Calculated properties

When Te(iPr)2 adsorbed on bare Cu(111) (molecular adsorption, coverage 0.67 nm⁻²) is calculated with r2SCAN+rVV10, the length of the shortest adsorbate-to-surface Te-Cu bond is 2.55 Å, the largest Δd(Te-C) on adsorption is 0.059 Å and the largest-magnitude change in C-C bond length on adsorption (signed) is -0.011 Å.